DFT-PBEsol gives the Ge_Ti defect in C54 TiSi2 [Fddd] (remark: not checked against measurements) a relaxation volume of 5.0 Å³, a slope of the formation energy with tensile biaxial strain in the (001) plane of 3 meV/% and a slope of the formation energy with tensile strain under uniaxial stress along [100] of 28 meV/%.

DFT-r2SCAN gives off-center O on Si's site in TaSi2 [P6222] (remark: another form has nearly the same energy) a relaxation volume (243-site supercell) of 1.0 Å³, a distance from the defect atom to the nearest Si atom of 1.68 Å, a displacement of the O defect atom from the center of its site of 1.07 Å and a Bader charge of the O defect atom of -1.53 e.

DFT-r2SCAN predicts that the N_i defect in monoclinic HfO2 [P2_1/c] (in the lowest-lying minimum on its diffusion path) (remark: not checked against measurements) has a relaxation volume (charge +3, Fermi level at the valence band top) of 6.7 Å³ and a relaxation volume (charge +3, Fermi level at the conduction band bottom) of 9.3 Å³.

DFT-HSE06 gives O_i-Cl_C in 4H-SiC (minimum-energy configuration at every charge state) (remark: not checked against measurements) a relaxation volume (charge 0) of 18.7 Å³, a slope of the formation energy with tensile biaxial strain in the (001) plane (charge 0) of -486 meV/%, a slope of the formation energy with tensile strain under uniaxial stress along [100] (charge 0, minimum over orientations) of -223 meV/% and a slope of the formation energy with tensile strain under uniaxial stress along [100] (charge 0, maximum over orientations) of -130 meV/%.

DFT-r2SCAN predicts that Ti on Mo's site in Mo [Im-3m] has a relaxation volume (216-site supercell) of -0.3 Å³, a distance from the defect atom to the nearest Mo atom of 2.74 Å and a Bader charge of the Ti defect atom of 1.21 e.

DFT-r2SCAN gives the Sn_C defect in cubic C [Fd-3m] (minimum-energy configuration at every charge state) a relaxation volume (charge 0) of 17.1 Å³, a slope of the formation energy with tensile biaxial strain in the (001) plane (charge 0) of -857 meV/% and a slope of the formation energy with tensile strain under uniaxial stress along [110] (charge 0) of -423 meV/%.

DFT-HSE06 gives the In_i defect in m-ZrO2 (in the lowest-lying minimum on its diffusion path) (remark: a rival form or path lies close; not checked against measurements) a relaxation volume (charge +1, Fermi level at the valence band top) of 16.4 Å³ and a relaxation volume (charge +1, Fermi level at the conduction band bottom) of 15.9 Å³.

DD-r2SCAN predicts that the Fe_Ti defect in anatase TiO2 (minimum-energy configuration at every charge state) (remark: not checked against measurements) has a relaxation volume (charge 0) of -1.4 Å³.

DFT-r2SCAN predicts that the C_O defect in monoclinic Ga2O3 (minimum-energy configuration at every charge state) (remark: not checked against measurements) has a relaxation volume (charge -1, Fermi level at the valence band top) of 6.1 Å³ and a relaxation volume (charge -1, Fermi level at the conduction band bottom) of -1.1 Å³.

DFT-HSE06 gives Pb on Mg's site in MgO [Fm-3m] (in its lowest form at each charge) (remark: not checked against measurements) a relaxation volume (charge +1, Fermi level at the valence band top) of 15.6 Å³ and a relaxation volume (charge +1, Fermi level at the conduction band bottom) of 25.9 Å³.

DD-r2SCAN predicts that As on Ge's site next to interstitial H in diamond-cubic Ge [Fd-3m] (in its lowest form at each charge) has a relaxation volume (charge 0) of 6.8 Å³, a slope of the formation energy with tensile biaxial strain in the (001) plane (charge 0) of -41 meV/%, a slope of the formation energy with tensile strain under uniaxial stress along [110] (charge 0, minimum over orientations) of -34 meV/% and a slope of the formation energy with tensile strain under uniaxial stress along [110] (charge 0, maximum over orientations) of -6 meV/%.

RPBE predicts that the Ir_Pt defect in cubic Pt [Fm-3m] (remark: the same calculation in PBEsol missed its lab check) has a relaxation volume of -1.3 Å³, a slope of the formation energy with tensile biaxial strain in the (111) plane of 14 meV/% and a slope of the formation energy with tensile strain under uniaxial stress along [100] of 3 meV/%.